{"compound": "monoclinic Ge₃S₅Se", "space_group": "Cm", "system": "+1% equibiaxial strain in (001)", "method": "r2SCAN+rVV10", "longest Se–neighbour distance in the first coordination sphere [Å]": 2.521, "lattice strain Δd/d0 of the (001) planes [%]": -0.692}
{"compound": "Zr3TiSe2Te6", "space_group": "P2/m", "system": "+2% biaxial strain in the (001) plane", "method": "r2SCAN+D3(BJ)", "longest Se–neighbour distance in the first coordination sphere [Å]": 2.710, "lattice strain Δd/d0 of the (001) planes [%]": -0.802}
{"compound": "orthorhombic Mg₃ZnSe₄", "space_group": "Amm2", "system": "+1% equibiaxial strain in (010)", "method": "DFT-r2SCAN", "longest Se–neighbour distance in the first coordination sphere [Å]": 2.624, "lattice strain Δd/d0 of the (010) planes [%]": -1.044}
{"compound": "monoclinic HgSb₂Se₂Cl₂", "space_group": "C2/m", "system": "+0.8% equibiaxial strain in (001)", "method": "DFT-r2SCAN", "longest Se–neighbour distance in the first coordination sphere [Å]": 2.794, "lattice strain Δd/d0 of the (001) planes [%]": -0.763}
{"compound": "orthorhombic PdSe₂F", "space_group": "C222₁", "system": "+2% uniaxial strain parallel to [100]", "method": "DFT-r2SCAN", "longest Se–neighbour distance in the first coordination sphere [Å]": 2.828, "mean strain normal to the load axis [%]": -0.650}
{"compound": "orthorhombic Cs₄Na₂Li₂TeSe₃", "space_group": "Fmm2", "system": "at 4.5 GPa", "method": "DFT-HSE06", "longest Se–neighbour distance in the first coordination sphere [Å]": 2.747, "ΔV/V0 [%]": -15.40}
{"compound": "monoclinic TeSe₂", "space_group": "C2", "system": "-2% uniaxial strain parallel to [010]", "method": "HSE06+D3", "longest Se–neighbour distance in the first coordination sphere [Å]": 2.569, "mean strain normal to the load axis [%]": 0.521}
{"compound": "orthorhombic SiSe₂", "space_group": "Ibam", "system": "at 8 GPa", "method": "HSE06+D3", "longest Se–neighbour distance in the first coordination sphere [Å]": 2.246, "ΔV/V0 [%]": -28.31}